Simulation summary

- ordered YPtSn₀.₇₅Ge₀.₂₅ (space group P4̄3m): LDA (remark: doubtful: it includes the strain energy of another functional's geometry) enthalpy of mixing ΔH_mix from the F4̄3m end members YPtSn and YPtGe 9.343 meV atom⁻¹